DFT results

| compound | symmetry | system | theory | remark | surface energy [J/m2] |
|---|---|---|---|---|---|
| rhombohedral MgSc2MnO6 | R-3 | (11-20) face, slab thickness = 10.5 Å | DFT-HSE06 | - | 1.3 |
| orthorhombic P4N6O | Pnnm | (010) face, slab thickness = 3.4 Å | DFT-r2SCAN | - | 1.4 |
| Ga4AlPSb4 | R3m | (11-20) surface, 6.4 Å film | DFT-r2SCAN | - | 0.6 |
| tetragonal MgAgZn2 | I-4m2 | (100) face, slab thickness = 4.1 Å | DFT-PBEsol | - | 0.9 |
| rhombohedral YSc2Pd4In | R-3m | (10-10) face, slab thickness = 5.4 Å | DFT-PBEsol | - | 1.4 |
| tetragonal Hf2Ru | P4/mmm | (110) face, slab thickness = 6.8 Å | vdW-DF3-opt1 | doubtful: it includes the strain energy of another functional's geometry | 2.2 |
| tetragonal EuPtGe3 | I4mm | (100) face, slab thickness = 8.9 Å | DFT-r2SCAN | doubtful: it includes the strain energy of another functional's geometry | 0.8 |
| tetragonal Cu4Zn4Al | I4/mmm | (110) face, slab thickness = 11.0 Å | DFT-HSE06 | doubtful: it includes the strain energy of another functional's geometry | 1.2 |
| tetragonal FePd2Zn | P4/mmm | (110) face, slab thickness = 7.8 Å | HSE12s | doubtful: it includes the strain energy of another functional's geometry | 1.4 |
| fergusonite YTaO4 | C2/c | (110) face, slab thickness = 4.7 Å | DFT-r2SCAN | - | 1.2 |
| Ag2HgSiSe3Te | Cm | (010) surface, 8.3 Å film | DFT-HSE06 | - | 0.2 |
| rhombohedral InGa4AsSb4 | R3m | (11-20) face, slab thickness = 6.5 Å | DFT-PBEsol | - | 0.5 |